DFT results

With PBEsol, we obtain for MgCdZnTe$_{3}$ [P3m1] an a of 4.474 Å, a c lattice constant of 11.01 Å, a ρ of 5.090 g cm⁻³ and an average nearest-neighbour interatomic distance of 2.709 Å.
With PBE, we obtain for IrRu$_{7}$Ge$_{2}$Si$_{6}$ [Pm] a density of states N(E) averaged over approximately E$_{F}$ ± 0.4 eV of 0.586 states/eV per atom.
Calculations on Rb$_{2}$LiInCl$_{6}$ [P4/mmm] with PET-OMat-S (machine-learned potential) yield a bulk modulus of 18 GPa.
With HSE06, we obtain for KAg$_{2}$AsO$_{4}$ [I-42m] a calculated smallest valence-to-conduction band gap at the same k-point of 2.674 eV.